Calculated properties

| crystal | symmetry | system | method | remark | result |
|---|---|---|---|---|---|
| monoclinic HfO₂ | P2₁/c | complex of a substitutional La impurity at the Hf site and a substitutional F impurity at the O site, in its lowest form at each charge | DFT-r2SCAN | not checked against measurements | lowest of the three principal elastic dipole components, charge -2, Fermi level pinned to the VBM (positive = lattice dilation) 16.2 eV; P_2 (principal elastic dipole components ordered P_1 ≤ P_2 ≤ P_3, positive = expansive), q = -2, E_F = E_VBM 20.0 eV; largest principal elastic dipole component, q = -2, Fermi level referenced to and set at the VBM (positive sign for lattice dilation) 26.0 eV |
| α-cristobalite SiO2(101) with 4.9 single silanols per nm² | - | C atom (in C4H10AlO4; bonded to 3 H and Al) of the adsorbed product of the step O-AlMe(OiPr)* + O3 → O-AlMe(OCMe2-OOOH)* (earlier: AlMe2(OiPr) monomer binds at O-H and loses Me as CH4), coverage 0.61 per nm² | r²SCAN ΔSCF on r²SCAN+rVV10 geometries | not checked against measurements; the product may have lower forms | initial-state part of the C 1s shift (relative to C bonded to 3 H and Al in gaseous AlMe2(OiPr)) -0.09 eV |
| m-ZrO₂ | - | substitutional Au impurity at the Zr site, net spin 1 μB at charge +2 and 0 μB at charge +1, in a metastable form at charge +1 | HISS + one-dimensional multiphonon theory with HSE06 coupling | the host also self-traps holes; such values missed their lab check badly, and real capture can be far faster | hole capture cross section by direct multiphonon emission at 300 K for the defect in charge state +1 2e-18 cm² |
| Mg at the [11̄0] Σ11 (113) symmetric tilt grain boundary in bcc Mo | - | substituting for Mo 1.5 Å from the boundary plane, one solute atom per 0.99 nm² | DFT-r2SCAN | this method missed its lab check | segregation energy from substitutional solution in bulk molybdenum (negative when the solute is bound) 0.02 eV |
| O dangling bond (backed by one Si) with added H near the interface of SiO2 on Si(110) (model 2) | - | 3.6 Å into the amorphous SiO2 from interface 2 | DFT-r2SCAN | one site in one model; a lower structure may be missing; the same calculation in HSE06 missed its lab check | energy required to remove H as a free atom with E_F at the top of the Si valence band 4.81 eV; energy gained on binding a free hydrogen atom when the Fermi level lies at silicon mid-gap 4.43 eV; E_bind (isolated H atom reference, E_F = E_CBM(Si), > 0 if bound) 4.05 eV |
| amorphous In-Ga-Zn-O (In:Ga:Zn = 2:1:3) | - | metal atom (of those within 4 Å) whose 1s level changes most at an O vacancy (charge +2) | HSE06 on r²SCAN geometries | such values missed their lab check; a learned potential made the glass; some sites include a lasting rearrangement of the glass | arithmetic mean of the unsigned ⁶⁷Zn quadrupole couplings C_Q (eQV_zz/h) at 17 such zinc sites 34.6 MHz; ⁶⁷Zn C_Q magnitude (min of 17 Zn sites) 16.5 MHz; maximum magnitude of the ⁶⁷Zn quadrupolar coupling constant C_Q over 17 sites where that atom is Zn 58.8 MHz; 1σ scatter of absolute ⁶⁷Zn C_Q values over 17 sites occupied by Zn 14.0 MHz; mean magnitude of the nuclear quadrupole coupling constant C_Q of ⁶⁷Zn over the 5 sites bonded to 3 O 49.9 MHz; mean magnitude of the nuclear quadrupole coupling constant C_Q of ⁶⁷Zn over the 11 sites bonded to 4 O 29.2 MHz |
| theta-Al2O3 | C2/m | vacancy of Al next to interstitial H, charge 0, spin 1, on the Al site with 4 O at a mean 1.77 Å, about C1 symmetry, nucleus: O with 2 Al at 1.90 Å, with the most spin | DFT-HSE06 | - | l = 1 component of the spin population in the atom's PAW sphere 0.714 electrons |
| Si(111), with one OH on each top Si atom | - | band of the torsion of OH bonded to Si (2 modes per cell) at the reacting site after the step O-H* + HfCl4 → O-HfCl3* + HCl, 1.2 nm² cell | r²SCAN+rVV10 | an idealized termination; the product may have lower forms | harmonic freq. (intensity-weighted avg.) 497 cm⁻¹; harmonic wavenumber after deuteration (H → D) 353 cm⁻¹ |
| beta-Ga2O3 | C2/m | Ir on Ga's site, charge +2, spin 1, on the Ga site with 6 O at a mean 2.00 Å, about Cs symmetry, nucleus: Ga with 4 O at 1.82 to 1.90 Å, 3.41 Å from the atom with the most spin, mean of 2 alike | DFT-HSE06 | the isotropic part lacks core polarization | Fermi contact term for ⁶⁹Ga -7.79 MHz; Ga-69 dipolar hyperfine constant A_dip (A∥ = A_iso + 2A_dip) 0.85 MHz |
| amorphous In-Ga-Zn-O (In:Ga:Zn = 5:1:6) | - | Zn atom (bonded to 4 O; 3.41 Å from the defect) at an O vacancy (charge +2; the missing O was bonded to 3 In and 1 Ga; nearest metals In at 2.4 Å, In at 2.5 Å, Ga at 2.6 Å, In at 2.8 Å and Zn at 3.4 Å) | HSE06 on r²SCAN geometries | such values missed their lab check; a learned potential made the glass | ⁶⁷Zn C_Q 17.4 MHz |
| MoO2Cl2 adsorbed on bare diamond(100), with symmetric dimers (2×1) | - | coverage 0.99 per nm², intact | HSE06-D3//r²SCAN+rVV10 | the same calculation in r2SCAN+rVV10 missed its lab check; partly dissociated, with a bond stretched by over 18% | adsorption energy E_ads (negative = exothermic) -3.32 eV |
| Co(CO)₄* → Co(CO)₃* + CO* on the (110) face of CoAl, Al/Co-terminated, with 4.4 CO nm⁻² preadsorbed | - | 0.91 nm² cell | harmonic transition-state theory on RPBE//rev-vdW-DF2 | an adsorbed state may be short-lived; it may split as it lands; no saddle, as the path falls straight to the products; may be too fast, as any rise to the separated fragments isn't counted | decadic logarithm of the forward rate coefficient in s⁻¹ at 200 °C 11.9; decadic logarithm of the forward rate coefficient in s⁻¹ at 300 °C 12.1; decadic logarithm of the forward rate coefficient in s⁻¹ at 400 °C 12.3 |